DFT results

When initially clean Si(100)-p(2×2) with buckled dimers after adsorption of 0.8 HCl molecules per nm² (1.18 nm² surface cell) is calculated with r²SCAN+rVV10, the mean Bader charge (added Cl bonded to 1 Si) is -0.78 e and the mean Cl-Si bond length (added Cl bonded to 1 Si) is 2.078 Å.
We ran r²SCAN+rVV10 on the β-Si$_{3}$N$_{4}$ (10$\bar{1}$0) facet taken from the bare state to a loading of 6.8 adsorbed HCl per nm² (1.32 nm² surface cell) (remark: a rebuilt layer, which a real surface needn't reach) and found that its mean Bader charge (added H bonded to 1 N) is 0.42 e and its mean H-N bond length (added H bonded to 1 N) is 1.013 Å.
When hydroxylated anatase TiO2(001), with 4.7 terminal OH per nm², after adsorbing 4.7 HCl per nm² (1.28 nm² cell) is calculated with r²SCAN+rVV10, the mean Bader charge (added H bonded to 1 O) is 0.62 e and the mean H-O bond length (added H bonded to 1 O) is 0.982 Å.
We ran r²SCAN+rVV10 on OH-covered amorphous HfO$_{2}$ (6.7 nm⁻²) at a HCl coverage of 0.8 nm⁻² (1.20 nm² surface cell) (remark: a rebuilt layer, which a real surface needn't reach; one patch of a glass that a learned potential made) and found that its mean Bader charge (added H bonded to 1 O) is 0.67 e and its mean H-O bond length (added H bonded to 1 O) is 1.050 Å.
When HF-dosed SiO$_{2}$ (101) surface (α-cristobalite, initially 4.9 ≡Si-OH per nm², all single silanols) after adsorption of 2.5 HF per nm² (1.63 nm² surface cell) is calculated with r²SCAN+rVV10, the mean Bader charge (added H bonded to 1 O) is 0.63 e and the mean H-O bond length (added H bonded to 1 O) is 0.973 Å.
When the originally bare (0001) face of alpha-Al$_{2}$O$_{3}$ with 10.2 oxygen atoms removed per square nanometer and 2 F put in place of each (1.37 nm² surface cell) is calculated with r²SCAN+rVV10 (remark: a rebuilt layer, which a real surface needn't reach), the mean Bader charge (added F bonded to 2 Al) is -0.89 e and the mean F-Al bond length (added F bonded to 2 Al) is 1.808 Å.